Calculations on the 11 O atoms (those within 4 Å of the defect) at interstitial H (charge -1; as H on metal; nearest metals Ga at 1.6 Å, Zn at 2.0 Å, In at 2.7 Å, Zn at 3.0 Å and Zn at 3.3 Å) in a-InGaZnO (In:Ga:Zn = 4:2:3) with r²SCAN (remark: not checked against measurements; a learned potential made the glass; usually not the lowest form at this charge; without the cell's charged background, about 0.2 eV higher per unit of positive charge) yield a mean initial-state chemical shift in O 1s binding energy with respect to the same sites in the defect-free host of -0.26 eV.
With RPBE//r2SCAN+rVV10, we obtain for an inhibitor layer of 1-octanethiol (bound by OctSH → C8H17S* + ½ H2) on TiN (100), bare (1.78 nm² cell) (remark: r2SCAN+rVV10 missed its lab check on layers' densities and losses) a differential adsorption reaction energy per molecule, 0 → 0.6 molecules/nm² (negative = exothermic) of 0.05 eV, a differential adsorption reaction energy per molecule, 0.6 → 1.1 molecules/nm² (negative = exothermic) of 0.29 eV, a differential adsorption reaction energy per molecule, 1.1 → 1.7 molecules/nm² (negative = exothermic) of 1.08 eV, a differential adsorption reaction energy per molecule, 1.7 → 2.2 molecules/nm² (negative = exothermic) of -0.41 eV, a differential adsorption reaction energy per molecule, 2.2 → 3.4 molecules/nm² (negative = exothermic) of -0.29 eV and a differential adsorption reaction energy per molecule, 3.4 → 3.9 molecules/nm² (negative = exothermic) of 0.36 eV.